Simulation summary

According to HSE06 on r2SCAN geometries, an O atom (bonded to 1 In and 2 Ga; 3.09 Å from the defect) (the higher in coupling of 2 such) at an O vacancy with one H 2.7 Å away (charge -1; as H on metal; the missing O was bonded to 1 Ga and 2 Zn; the metals nearest to the vacant site are Ga at 1.4 Å, Zn at 1.8 Å, Ga at 2.9 Å, Zn at 3.4 Å and Ga at 3.7 Å) in amorphous InGaZnO4 of low density (5.53 g/cm³) (remark: such values missed their lab check; a learned potential made the glass; metals trap two of the electrons, and in HSE06 such forms are almost never as stable as charge +1) has a quadrupole coupling C_Q of ¹⁷O of 5.90 MHz.
At the r2SCAN meta-GGA level, an O atom (bonded to 3 Ga; 3.23 Å from the defect) at an O vacancy (charge 0; the missing O was bonded to 3 Ga; nearest metals Ga at 1.4 Å, Ga at 1.6 Å, Ga at 2.8 Å, Ga at 3.2 Å and Ga at 3.4 Å) in non-crystalline In-Ga oxide of metal composition In:Ga = 1:5 (remark: such values missed their lab check; a learned potential made the glass) shows a quadrupole coupling C_Q of ¹⁷O of 4.50 MHz and a field-gradient asymmetry η of 0.39.
At the r2SCAN with semicore states level, an O atom (bonded to 2 In, 1 Ga and 1 Zn at 1.92 to 2.27 Å) in amorphous In-Ga-Zn-O (In:Ga:Zn = 1:4:1) (defect-free, quenched sample 7) (remark: such values missed their lab check; a learned potential made the glass) shows a quadrupole coupling C_Q of ¹⁷O of -3.60 MHz.
According to HSE06 on r2SCAN geometries, an O atom (bonded to 2 In and 1 Zn; 3.32 Å from the defect) at an O vacancy holding one H (charge +1; as H on metal; the missing O was bonded to 2 In and 2 Zn; nearest metals Zn at 2.0 Å, In at 2.1 Å, In at 2.4 Å, Zn at 2.5 Å and Zn at 3.5 Å) in amorphous In-Ga-Zn oxide (In:Ga:Zn = 2:1:3) (remark: such values missed their lab check; a learned potential made the glass) has a quadrupole coupling C_Q of ¹⁷O of 5.40 MHz.
At the LAK on r2SCAN geometries level, an O atom (bonded to 2 In and 1 Ga; 3.83 Å from the defect) at an O vacancy holding one H (charge -1; as H on metal; the missing O was bonded to 3 Ga; nearest metals Ga at 2.0 Å, Ga at 2.0 Å, Ga at 2.6 Å, In at 3.2 Å and Ga at 3.3 Å) in non-crystalline In-Ga oxide of metal composition In:Ga = 1:2 (remark: such values missed their lab check; a learned potential made the glass; metals trap two of the electrons, and in HSE06 such forms are almost never as stable as charge +1) shows a quadrupole coupling C_Q of ¹⁷O of 4.60 MHz.
According to HSE06 on r2SCAN geometries, an O atom (bonded to 4 Zn; 3.93 Å from the defect) at interstitial H (charge -1; as H on metal; nearest metals Zn at 1.6 Å, Zn at 1.7 Å, Ga at 2.7 Å, Zn at 3.0 Å and Ga at 3.5 Å) in non-crystalline Ga-Zn oxide of metal composition Ga:Zn = 1:2 (remark: such values missed their lab check; a learned potential made the glass; usually not the lowest form at this charge; includes a lasting rearrangement of the glass) has a quadrupole coupling C_Q of ¹⁷O of 1.72 MHz.
At the HSE06 on r2SCAN geometries level, an O atom (bonded to 2 Ga and 1 Zn; 2.76 Å from the defect) at interstitial H (charge -1; as H on metal; nearest metals Ga at 1.6 Å, Zn at 1.7 Å, Zn at 2.7 Å, Ga at 2.7 Å and Ga at 3.2 Å) in non-crystalline Ga-Zn oxide of metal composition Ga:Zn = 1:1 (remark: such values missed their lab check; a learned potential made the glass; usually not the lowest form at this charge; includes a lasting rearrangement of the glass) shows a quadrupole coupling C_Q of ¹⁷O of 5.79 MHz.
At the r2SCAN with semicore states level, an O atom (bonded to 2 In and 1 Zn at 2.02 to 2.20 Å) in non-crystalline In-Zn oxide of metal composition In:Zn = 1:2 (defect-free, quenched sample 7) (remark: such values missed their lab check; a learned potential made the glass) shows a quadrupole coupling C_Q of ¹⁷O of 3.34 MHz.